Calculated properties

We ran PBEsol + Boltzmann transport with a constant mean free path on In3Zr [I4/mmm, No. 139] (r2SCAN-relaxed structure) (remark: not checked against measurements) and found that its transverse orbital magnetoresistance Δρ/ρ at Bλ = 100 T nm (averaged over three axes) is 1.9 %, its transverse orbital magnetoresistance Δρ/ρ at Bλ = 1000 T nm (averaged over three axes) is 51 %, its orbital LMR at B × MFP = 100 T nm (mean of three axes) is 1.1 % and its orbital LMR at B × MFP = 1000 T nm (mean of three axes) is 26 %.
We ran LAK + Boltzmann transport with a constant mean free path on WRh3 [P63/mmc] (r2SCAN structure) (remark: not checked against measurements) and found that its transverse orbital magnetoresistance Δρ/ρ at Bλ = 100 T nm (averaged over three axes) is 1.3 %, its transverse orbital magnetoresistance Δρ/ρ at Bλ = 1000 T nm (averaged over three axes) is 36 %, its orbital LMR at B × MFP = 100 T nm (mean of three axes) is 0.37 % and its orbital LMR at B × MFP = 1000 T nm (mean of three axes) is 7.4 %.
We ran r2SCAN + Boltzmann transport with a constant mean free path on Zn2Lu [Imma, No. 74] (r2SCAN-relaxed structure, a < b < c) (remark: not checked against measurements) and found that its transverse orbital magnetoresistance Δρ/ρ at Bλ = 100 T nm (averaged over three axes) is 1.1 %, its transverse orbital magnetoresistance Δρ/ρ at Bλ = 1000 T nm (averaged over three axes) is 27 %, its orbital LMR at B × MFP = 100 T nm (mean of three axes) is 0.44 % and its orbital LMR at B × MFP = 1000 T nm (mean of three axes) is 10 %.
We ran PBEsol + Boltzmann transport with a constant mean free path on HgPd5Se [P4/mmm, No. 123] (r2SCAN-relaxed structure) (remark: not checked against measurements) and found that its transverse orbital magnetoresistance Δρ/ρ at Bλ = 100 T nm (averaged over three axes) is 2.5 %, its transverse orbital magnetoresistance Δρ/ρ at Bλ = 1000 T nm (averaged over three axes) is 54 %, its orbital LMR at B × MFP = 100 T nm (mean of three axes) is 0.67 % and its orbital LMR at B × MFP = 1000 T nm (mean of three axes) is 15 %.